DFT results

| Crystal | Symmetry | Case | Theory | Remark | Result |
|---|---|---|---|---|---|
| α-cristobalite SiO$_2$(101) slab with 4.9 single Si–OH groups per square nanometer of surface | - | reaction O-Zr(C5H5)(NMe2)2* + NH2 → O-Zr(C5H5)(NMe2)(NMeCH2)* + NH3 (hydrogen abstraction by a radical; following O-H* + ZrCp(NMe2)3 → O-Zr(C5H5)(NMe2)2* + HNMe2; the grafted Zr is bonded to one O of the surface), lateral cell size 1.63 nm² | transition-state theory on r2SCAN+rVV10 | not checked against measurements; depends by tenths of an eV on whether the radical is hydrogen-bonded; depends on whether the radical takes a hydrogen bond | log10(r/s⁻¹) per free site from the gas at 1 Torr and 300 °C 4.9; log10(r/s⁻¹) per free site from the gas at 1 Torr and 400 °C 4.7 |
| β-silicon nitride | P6$_3$/m | iridium interstitial defect, charge -1, atom: Si with 4 N at 1.76 to 1.86 Å and 1 Ir at 2.29 Å, 2.3 Å from the defect | r2SCAN ΔSCF | such values missed their lab check; the frozen core may make Si's shifts 10 to 20% too large | Si 2p core-level binding energy shift from the defect-free crystal -0.91 eV; initial-state contribution to the Si 2p core-level shift relative to the perfect crystal -0.59 eV; screening contribution to the Si 2p binding-energy shift with respect to the pristine crystal -0.32 eV |
| 4H-SiC:P (P63mc, 1.56% of C sites, [P] = 7.6×10²⁰ cm⁻³) | - | periodic array of neutral dopants, site beside 4 Si (hexagonal), at the undoped r2SCAN lattice, site symmetry 3m | DFT (r2SCAN) | not checked against measurements; another form is close in energy, and other methods may prefer it | change in Fermi level penetration into the conduction band caused by the spin–orbit interaction (undoped host, rigid-band model, matched electron concentration) 0.000 eV |
| elementary step CH$_3$C(O)CHCHCHC* + O* → CH$_2$C(O)CHCHCHC* + OH* on Rh(211) | - | - | rev-vdW-DF2 | this method missed its lab check; the barrier may be too low, as DFT didn't follow the whole path | energy barrier measured from the isolated adsorbed reactants 1.28 eV |
| polar Pca2₁ phase of ZrO$_2$ with 6.25 cat.% Mg and compensating vacancies on 3.12% of O sites | - | (001) film, +2% biaxial strain, one Zr$_{30}$Mg$_2$O$_{62}$ SQS | DFT (r2SCAN) | not checked against measurements; the polar phase is strongly distorted; linear only in small fields | ε$_r$^S (static, mean) 34.1; static relative permittivity ε$_r$ along the film normal at constant strain 48.3; static relative permittivity ε$_r$ along the long axis a at constant strain 21.7; ε$_{22}$^S (static) 32.5; static k value along the polar c axis at fixed strain 48.3 |
| Ru_Al defect in the topmost plane of the Al-terminated (110) surface of Al$_3$Ti | - | - | BEEF-vdW on rescaled rev-vdW-DF2 geometries | the same calculation in rev-vdW-DF2 missed its lab check on pure metals | formation energy of substitutional Ru on the Al site (referenced to the elemental solids) 0.58 eV; energy of the impurity at this site relative to the same kind of site 5.4 Å deep (negative means more stable here) 0.27 eV |
| the gas-phase reaction MeCpH → cyclo[C(CH2)CH2CHCHCH] + H | - | MeCpH: 1-methylcyclopentadiene | r2SCAN+rVV10//PBE0-D3(BJ) | not checked against measurements | ΔH$_{rxn}$ at 298 K 313.9 kJ/mol |
| Dy$_2$O$_3$ (dysprosium oxide) | Ia$\bar{3}$ | antimony-on-dysprosium substitution, 8a site, CN = 6 (O), d$_{avg}$ = 2.28 Å | DD-RSH-CAM | - | maximum stable charge state 2 e; q$_{min}$ (lowest stable charge state) -2 e |
| MeNHNH2 adsorbed on bare Cu(111) | - | molecular adsorption, coverage 1.14 nm⁻² | r2SCAN+rVV10 | this method missed its lab check | electronic adsorption energy ΔE$_{ads}$, exothermic negative -1.13 eV |
| In-doped rocksalt Al$_{0.83}$Sc$_{0.17}$N with 4.17% of the cation sites substituted | - | zero pressure, one Al$_{38}$Sc$_8$In$_2$N$_{48}$ SQS | DFT (LDA) | the same calculation in r2SCAN+rVV10 missed its lab check | total energy difference with respect to the wurtzite phase 151.5 meV per formula unit |
| an extra Co atom in amorphous Al2O3 | - | Fermi level at mid-gap | HSE06 on r2SCAN geometries | not checked against measurements; a learned potential made the glass | preferred charge state 2 e |
| Mo3Al | Pm-3n | interstitial Mo, in an open site, not as a dumbbell, lowest such form found | PBEsol + dilute-defect thermodynamics | not checked against measurements | E$_f$^eff (300 °C, stoichiometric) 7.61 eV; effective defect formation energy E$_f$,eff from the local Arrhenius slope of concentration at 300 °C, off-stoichiometric with 0.2 at.% excess Al 7.95 eV; effective defect formation energy E$_f$,eff from the local Arrhenius slope of concentration at 300 °C, off-stoichiometric with 0.2 at.% excess Mo 7.28 eV |
| adsorbed CH$_3$C(O)NC on Ir(111) | - | - | rev-vdW-DF2 | this method missed its lab check | formation energy relative to CH$_4$(g), NH$_3$(g), H$_2$O(g) and H$_2$(g) 3.33 eV |
| H interstitial in 2:1:1 (In:Ga:Zn) amorphous In-Ga-Zn oxide | - | sample mean, E$_F$ at the conduction-band edge, referenced to ½H$_2$ | HISS | a learned potential made the glass; not checked against measurements | formation energy at the most stable site in charge state +1 -0.95 eV; formation energy of the charge -1 defect at its most stable site, with only hydrides counted in the -1 state 0.39 eV |
| clean TiN(100) slab | - | C atom (in C6H18N3Sn; bonded to 3 H and N; one of 6 alike) of reacted Sn(NMe2)4 (split into C6H18N3Sn (on Ti) and C2H6N (on Ti)), surface concentration Γ = 0.86 nm⁻² | r2SCAN+rVV10 | other products may be lower | d_C-H 1.10 angstrom; d_C-N 1.47 angstrom; height above the topmost non-hydrogen atom of the adsorbate-free surface 2.9 angstrom |
| anatase titanium dioxide | I4$_1$/amd | iridium-on-titanium substitution | hybrid DFT (HSE06) | - | PL band width W(300 K) for electron capture by the +2 state 0.61 eV |
| hexafluoroacetylacetone (enol) adsorbed on bare amorphous InGaZnO4 | - | coverage 0.86 per nm², intact | r2SCAN+rVV10 | one small patch, and a learned potential made the glass; at best metastable, as a reacted form is lower in r2SCAN+rVV10; a bond of the surface opens | net Bader charge of the adsorbate -0.17 e; vacuum level shift ΔE$_{vac}$ due to adsorption 0.04 eV |
| the gas-phase dissociative electron attachment e⁻ + CHI2 → CI2 + H⁻ | - | - | ωB97M-V//ωB97X-D3(BJ) | not checked against measurements | thermodynamic threshold energy at 0 K 3.17 eV |
| short-circuited Mo(110)/Pca2_1-Hf$_{0.5}$Zr$_{0.5}$O$_2$(001)/Mo(110) heterostructure | - | 8 cation planes thick, ordered alloy, bcc Mo strained to fit the film, abrupt single-domain model, polarization counted from cubic fluorite, with 1/2 N added for each outermost cation at its top interface, polarized away from the top interface, at the interface that the polarization points away from | r2SCAN+rVV10 | not checked against measurements | areal density of N(film)–Mo(electrode) contacts 12.6 per nm²; minimum distance between N in the film and Mo in the electrode 2.05 angstrom; mean contact distance d(N_film–Mo_electrode) 2.20 angstrom; areal density of O(film)–Mo(electrode) contacts 21.5 per nm²; minimum distance between O in the film and Mo in the electrode 2.07 angstrom; mean contact distance d(O_film–Mo_electrode) 2.17 angstrom |
| amorphous Ta2O5 with 4.7 OH per nm² | - | reaction pyridine → C5H5N(H)* (in which the surface's O-H bond parts, with what it took from the surface in brackets), 1.27 nm² cell, gas at 10 Pa | transition-state theory on ωB97M-V//r2SCAN+rVV10 | r2SCAN+rVV10 missed its lab check on sticking probabilities; from a constrained structure, not a true saddle; one patch of a glass that a learned potential made; the slab has a lower form; with estimated vibrations | Arrhenius E$_a$ of the reaction from the adsorbed state at 250 °C 0.43 eV; log10[k(250 °C)/s⁻¹] for the adsorbed precursor state reacting 8.2; log10 of the site-normalised forward rate (s⁻¹) at 250 °C, reverse step neglected 4.4 |
| SiO$_2$ on (111) silicon (model 2) | - | Si dangling bond (backed by three Si, a centre of the Pb family) near the interface, depth in Si = 1.1 Å, relative to interface 2 | hybrid DFT (HSE06) | one site in one model; this method missed its lab check | isotropic Si-29 hyperfine coupling constant of the atom with the largest spin density, charge state 0 -281.6 MHz |
| Al(Me-amd)I adsorbed on Al/Rh-terminated RhAl(110) | - | Me-amd: N,N'-dimethylacetamidinate | RPBE//rev-vdW-DF2 | the same calculation in rev-vdW-DF2 missed its lab check; a pose with a barely broken bond is lower; some starts fell apart, so it may be short-lived | formation energy relative to Al(s), CH$_4$(g), NH$_3$(g), HI(g) and H$_2$(g) 2.05 eV |
| w-AlN:Sc with Sc at 33.3% of cation sites | - | (0001)-oriented film at +3% biaxial strain, single Al$_{32}$Sc$_{16}$N$_{48}$ special quasirandom structure, monodomain | DFT (r2SCAN) | not checked against measurements | piezoelectric stress constant e31 -0.67 C/m²; piezoelectric stress constant e15 -0.05 C/m²; effective piezoelectric stress coefficient e$_{31}$,f of a clamped film -3.82 C/m² |
| cyclo[C(CHCH$_3$)CCCHCH](ads) on NiSi$_2$(111), Si-terminated | - | - | rev-vdW-DF2 | this method missed its lab check | energy of formation from CH$_4$(g) and H$_2$(g) 7.56 eV |
| a-InGaZnO (In:Ga:Zn = 3:1:1) | - | O atom (bonded to 2 In, 1 Ga and 1 Zn; 3.48 Å from the defect) at interstitial H (charge +1; as a hydroxyl; nearest metals Zn at 2.5 Å, In at 2.7 Å, Zn at 2.7 Å, In at 2.8 Å and Zn at 2.8 Å) | LAK on r2SCAN geometries | such values missed their lab check; a learned potential made the glass | ¹⁷O quadrupole coupling constant (C_Q) 1.42 MHz |
| gas-phase dissociative attachment (e + AcOH → CH$_3$⁻ + HOCO) | - | parent molecule: acetic acid | PBE0-D3(BJ)//ωB97X-D3(BJ) | not checked against measurements | thermodynamic threshold energy at 0 K 4.06 eV |
| wet-etch step in which aqueous F⁻ breaks the Si-H bond on silicon (modeled as the cluster SiH(SiH$_3$)$_2$-H) | - | with 2 extra explicit water molecules and 1 M etchant, via an associative route | LC-ωPBE-D3(BJ)/SMD//B3LYP-D4 | this method missed its lab check | Gibbs free energy of the reactant complex relative to the separated reactants at 25 °C 31.5 kJ/mol; activation free energy from the separated reactants to the first transition state (Si–F bond formation) at 25 °C 57.5 kJ/mol; free energy of the adduct intermediate relative to the isolated reactants at 25 °C 49.5 kJ/mol; free energy of the Si–H cleavage/H-transfer transition state TS2 at 25 °C relative to the reactants at infinite separation 116.8 kJ/mol; relative free energy of the product complex (PC) at 25 °C, with the sum of the isolated reactants set to zero -7.4 kJ/mol |
| splitting of surface-bound MoO(NH)Cl$_2$ into surface-bound MoONCl$_2$ and one hydrogen adatom on the (001) face of beta-Mo$_2$N terminated by molybdenum and nitrogen | - | - | optB88-vdW//rev-vdW-DF2 | the same calculation in rev-vdW-DF2 missed its lab check | E$_{TS}$ − E$_{IS}$, with the adsorbed reactant as initial state 1.22 eV |
| amorphous HfO2 with 6.7 OH per nm² | - | reaction [C2H5O]* + HfCl4 → Cl* + [C2H5O]HfCl3 at a full inhibitor layer of ethanol (bound by EtOH + OH* → C2H5O* + H2O; 5.9 per nm²), less one molecule per cell,, 1.19 nm² cell, gas at 10 Pa | transition-state theory on optB88-vdW//r2SCAN+rVV10 | not checked against measurements; from a constrained structure, not a true saddle; in the adsorbed product the ligand only bridges to the surface; one patch of a glass that a learned potential made; the separated products may be too high; the top may be a constrained point on the way into the layer; with estimated vibrations | log10 of the site-normalized net reaction rate in s⁻¹ at 150 °C, with competing channels neglected 4.1; log10 of the site-normalized net reaction rate in s⁻¹ at 250 °C, with competing channels neglected 3.8; log10 of the site-normalized net reaction rate in s⁻¹ at 350 °C, with competing channels neglected 3.2 |
| gas-phase reaction Pt(acac)2 + H2 → PtH(acac) + Hacac | - | acac: acetylacetonato | PBE0-D3(BJ) | not checked against measurements | heat of reaction at 298 K (ΔH, negative if exothermic) 160.4 kJ/mol; ΔS$_{rxn}$ at 298 K and 1 bar 107 J/(mol K) |
| bare α-Al2O3(0001) | - | reaction Al* + H(Me2amd)(g) → Al(Me2amd)* + H* (on O) (Me2amd = N,N'-dimethylacetamidinate) at a top Al atom (originally bonded to 3 O), 1.37 nm² cell | HSE06-D3(BJ)//r2SCAN+rVV10 | not checked against measurements; a state may be metastable | reaction energy of the ligand uptake step -2.55 eV |
| gaseous InMe3(NMe3) | - | name: trimethyl(trimethylamine)indium | r2SCAN-D4//ωB97X-D3(BJ) | not checked against measurements; the ion is at best metastable | vertical photodetachment energy of the anion (loosely associated fragments) 1.13 eV |